DFT results

Compound & System & Functional & Remark & ΔG(separated reactants → reactant complex) at 25 °C [kJ/mol] & ΔG_TS1 relative to the sum of the isolated reactants (Si–F bond making, T = 25 °C) [kJ/mol] & Gibbs energy change from the separated reactants to the first intermediate (adduct) at 25 °C [kJ/mol] & ΔG(IM2) relative to isolated reactants (adduct, T = 25 °C) [kJ/mol] & G(TS3, Si-O breaking) − ΣG(isolated reactants) at 25 °C [kJ/mol] & Gibbs free energy of the product complex relative to the separated reactants at 25 °C [kJ/mol] \\
\hline
HF2⁻ attack on a Si(OSiH3)(OH)2-OSiH3 cluster representing SiO2 with Si–O bond rupture in aqueous medium & 1 M etchant, 6 more waters treated explicitly, associative channel & ωB97M-V/C-PCM//B3LYP-D4 & this method missed its lab check & 22.4 & 51.7 & 34.5 & 36.8 & 36.3 & 19.9 \\